First-principles data

compound	system	functional	remark	result
monoclinic HfO2	F dopant on an O site neighboring a C dopant on an O site, charge +2, at a 3-fold site of O, C1 symmetry	DFT (r2SCAN)	-	length of the defect's C-O bond 1.464 Å; ⟨d(F–Hf)⟩ over 3 Hf neighbors of the defect F 2.206 Å; net μ_spin 1 Bohr magnetons
amorphous SiO2 with 4.1 OH per nm²	C atom (in a molecule with no bond to the surface; bonded to O and Ru; one of 2 alike) of intact adsorbed RuCpEt(CO)2, coverage 0.69 per nm²	r2SCAN+rVV10	one small patch, and a learned potential made the glass; the surface is metastable, as it has a lower form	d(C–O) 1.15 Å; d(C–Ru) 1.86 Å; height along the surface normal, measured from the adsorbate-free slab's topmost heavy atom -1.8 Å